Computed values

| Formula | Symmetry | System | Method | Remark | Electron work function [eV] | experiment |
|---|---|---|---|---|---|---|
| AgCuF4 (001) surface | P21/c | 10.6 Å thin film | DFT-LDA | - | 6.8 | - |
| 4H-Ag (0001) surface | P63/mmc | 16.4 Å thin film | DFT-LDA | doubtful | 4.8 | Ag (phase not stated): work function 4.64 eV (one particular crystal face) |
| ordered Zr0.5Ti0.5C (010) surface | Pmmn | 6.8 Å thin film | DFT (PBEsol) | - | 4.2 | - |
| TaW (010) surface | Cmmm | 11.5 Å thin film | DFT (r2SCAN) | - | 4.9 | - |
| Sr | - | (10-10) film, about 7 Å thick, with Ca for the outermost Sr | vdW-DF2 | - | 1.5 | - |
| CoPdNi (100) surface | I4mm | 6.6 Å thin film | DFT (PBE) | - | 4.5 | - |
| 3R-NbS2 | R3m | two-dimensional crystal, 3-layer stack | PBE+D3(BJ) | - | 6.1 | - |
| Ru | - | (001) film, about 9 Å thick, with Ni for the outermost Ru | DFT (PBEsol) | - | 4.8 | - |